{"compound": "Th3Bi4O8S4", "space_group": "I4/mmm, tetragonal", "method": "r2SCAN+rVV10", "remark": "or more", "largest principal value of the conduction-band effective mass tensor [m_e]": 50, "largest principal effective mass of holes [m_e]": 50}